Q: What does r²SCAN + T-matrix and Boltzmann transport give for a Zr-on-Zn substitution in ZnInGaO₄ (space group R3m) (orientationally averaged, ordered configuration, 1×10²⁰ cm⁻³ defects in the +2 charge state, without scattering by free carriers) (remark: this method missed its lab check on dopants that give free carriers; the defect's scattering is probably a little low; the real, disordered material conducts heat much less well)?
A: The κ_lat at 300 K with boundary scattering (L = 20 nm) is 5.21 W/mK, the κ_lat at 300 K with boundary scattering (L = 100 nm) is 9.03 W/mK and the κ_lat at 300 K with boundary scattering (L = 1000 nm) is 15.2 W/mK.